[rev-vdW-DF2] single Zn-for-Al substitution 2.1 Å under the mixed Al–Ni termination of NiAl(110): height of the zinc atom over the uppermost atoms of the pristine surface = -2.16 Å, deviation of the zinc atom from the regular lattice position = 0.03 Å, Zn–Ni NN distance = 2.44 Å, Zn–Al NN distance = 2.84 Å, partial charge on Zn from Bader analysis = 0.13 e, largest host-lattice atomic displacement u_max = 0.04 Å
[rev-vdW-DF2] substitutional Zn on one Si site 4.1 Å below the Si-terminated NbSi₂(101̄2) surface: height of the zinc atom over the uppermost atoms of the pristine surface = -4.08 Å, deviation of the zinc atom from the regular lattice position = 0.07 Å, Zn–Si NN distance = 2.55 Å, Zn–Nb NN distance = 2.68 Å, partial charge on Zn from Bader analysis = -0.12 e, largest host-lattice atomic displacement u_max = 0.14 Å
[rev-vdW-DF2] Zn in place of one Pd atom in the top plane of the Pd(100) surface: height of the zinc atom over the uppermost atoms of the pristine surface = -0.08 Å, deviation of the zinc atom from the regular lattice position = 0.08 Å, Zn–Pd NN distance = 2.67 Å, partial charge on Zn from Bader analysis = 0.44 e, largest host-lattice atomic displacement u_max = 0.03 Å
[rev-vdW-DF2] substitutional Zn impurity at a lattice site 3.0 Å beneath the (101̄0) surface of Ru: height of the zinc atom over the uppermost atoms of the pristine surface = -3.04 Å, deviation of the zinc atom from the regular lattice position = 0.04 Å, Zn–Ru NN distance = 2.67 Å, partial charge on Zn from Bader analysis = 0.32 e, largest host-lattice atomic displacement u_max = 0.03 Å
[rev-vdW-DF2] substitutional Zn at the Mo site 0.6 Å below the Si-terminated Mo₃Si(110) surface: height of the zinc atom over the uppermost atoms of the pristine surface = -0.41 Å, deviation of the zinc atom from the regular lattice position = 0.25 Å, Zn–Si NN distance = 2.59 Å, Zn–Mo NN distance = 2.74 Å, partial charge on Zn from Bader analysis = 0.23 e, largest host-lattice atomic displacement u_max = 0.05 Å
[rev-vdW-DF2] substitutional Zn impurity at a lattice site 2.1 Å beneath the (110) surface of Mo: height of the zinc atom over the uppermost atoms of the pristine surface = -2.15 Å, deviation of the zinc atom from the regular lattice position = 0.02 Å, Zn–Mo NN distance = 2.75 Å, partial charge on Zn from Bader analysis = -0.10 e, largest host-lattice atomic displacement u_max = 0.11 Å
[rev-vdW-DF2] Zn in place of one Si atom in the top plane of the Mo/Si-terminated tetragonal MoSi2(110) surface: height of the zinc atom over the uppermost atoms of the pristine surface = 0.26 Å, deviation of the zinc atom from the regular lattice position = 0.27 Å, Zn–Si NN distance = 2.55 Å, Zn–Mo NN distance = 2.74 Å, partial charge on Zn from Bader analysis = 0.12 e, largest host-lattice atomic displacement u_max = 0.10 Å
[rev-vdW-DF2] substitutional Zn on one Si site 2.7 Å below the Si-terminated IrSi(011) surface, crystal axes b, a, c in order of increasing length: height of the zinc atom over the uppermost atoms of the pristine surface = -2.57 Å, deviation of the zinc atom from the regular lattice position = 0.14 Å, Zn–Ir NN distance = 2.52 Å, Zn–Si NN distance = 2.77 Å, partial charge on Zn from Bader analysis = 0.49 e, largest host-lattice atomic displacement u_max = 0.25 Å
[rev-vdW-DF2] substitutional Zn on one Si site 1.9 Å below the Si-terminated PtSi(011) surface, crystal axes b, a, c in order of increasing length: height of the zinc atom over the uppermost atoms of the pristine surface = -1.99 Å, deviation of the zinc atom from the regular lattice position = 0.14 Å, Zn–Pt NN distance = 2.54 Å, Zn–Si NN distance = 2.68 Å, partial charge on Zn from Bader analysis = 0.47 e, largest host-lattice atomic displacement u_max = 0.22 Å
[rev-vdW-DF2] single Zn-for-Ni substitution 1.7 Å under the mixed Ni–Si termination of NiSi(111), crystal axes b, a, c in order of increasing length (remark: metastable, as the impurity lies lower away from the site): height of the zinc atom over the uppermost atoms of the pristine surface = -1.57 Å, deviation of the zinc atom from the regular lattice position = 0.19 Å, Zn–Si NN distance = 2.38 Å, Zn–Ni NN distance = 2.55 Å, partial charge on Zn from Bader analysis = 0.06 e, largest host-lattice atomic displacement u_max = 0.37 Å
[rev-vdW-DF2] Zn in place of one Ti atom 1.8 Å below the Si-terminated C54-TiSi2(111) surface, axes a < b < c, Zn relaxes off the site (remark: the clean surface is partly reconstructed): height of the zinc atom over the uppermost atoms of the pristine surface = -0.41 Å, deviation of the zinc atom from the regular lattice position = 1.35 Å, Zn–Si NN distance = 2.51 Å, Zn–Ti NN distance = 3.00 Å, partial charge on Zn from Bader analysis = 0.23 e, largest host-lattice atomic displacement u_max = 0.38 Å
[rev-vdW-DF2] substitutional Zn impurity at a lattice site 3.1 Å beneath the (100) surface of W: height of the zinc atom over the uppermost atoms of the pristine surface = -3.11 Å, deviation of the zinc atom from the regular lattice position = 0.04 Å, Zn–W NN distance = 2.71 Å, partial charge on Zn from Bader analysis = 0.02 e, largest host-lattice atomic displacement u_max = 0.08 Å
[rev-vdW-DF2] single Zn-for-Al substitution 2.5 Å under the mixed Al–Sc termination of Al₃Sc(111): height of the zinc atom over the uppermost atoms of the pristine surface = -2.51 Å, deviation of the zinc atom from the regular lattice position = 0.00 Å, Zn–Al NN distance = 2.83 Å, Zn–Sc NN distance = 2.84 Å, partial charge on Zn from Bader analysis = -0.74 e, largest host-lattice atomic displacement u_max = 0.02 Å
[rev-vdW-DF2] substitutional Zn at the Rh site 4.3 Å below the Al/Rh-terminated RhAl(110) surface: height of the zinc atom over the uppermost atoms of the pristine surface = -4.26 Å, deviation of the zinc atom from the regular lattice position = 0.07 Å, Zn–Al NN distance = 2.64 Å, Zn–Rh NN distance = 2.87 Å, partial charge on Zn from Bader analysis = -0.39 e, largest host-lattice atomic displacement u_max = 0.10 Å
[rev-vdW-DF2] substitutional Zn at a top-layer Al site of the Al-terminated Al₃Ti(110) surface: height of the zinc atom over the uppermost atoms of the pristine surface = -0.01 Å, deviation of the zinc atom from the regular lattice position = 0.01 Å, Zn–Al NN distance = 2.63 Å, Zn–Ti NN distance = 2.86 Å, partial charge on Zn from Bader analysis = -0.62 e, largest host-lattice atomic displacement u_max = 0.04 Å
[rev-vdW-DF2] substitutional Zn at a top-layer Si site of the Si-terminated TaSi₂(101̄2) surface: height of the zinc atom over the uppermost atoms of the pristine surface = 0.19 Å, deviation of the zinc atom from the regular lattice position = 0.23 Å, Zn–Si NN distance = 2.63 Å, Zn–Ta NN distance = 2.73 Å, partial charge on Zn from Bader analysis = -0.12 e, largest host-lattice atomic displacement u_max = 0.07 Å
[rev-vdW-DF2] Zn substituting for one Rh atom 0.7 Å beneath the stepped Rh(211) surface: height of the zinc atom over the uppermost atoms of the pristine surface = -0.53 Å, deviation of the zinc atom from the regular lattice position = 0.21 Å, Zn–Rh NN distance = 2.64 Å, partial charge on Zn from Bader analysis = 0.40 e, largest host-lattice atomic displacement u_max = 0.05 Å
[rev-vdW-DF2] Zn in place of one Ir atom 0.3 Å below the Al/Ir-terminated IrAl(110) surface: height of the zinc atom over the uppermost atoms of the pristine surface = 0.08 Å, deviation of the zinc atom from the regular lattice position = 0.34 Å, Zn–Al NN distance = 2.77 Å, Zn–Ir NN distance = 2.78 Å, partial charge on Zn from Bader analysis = 0.00 e, largest host-lattice atomic displacement u_max = 0.25 Å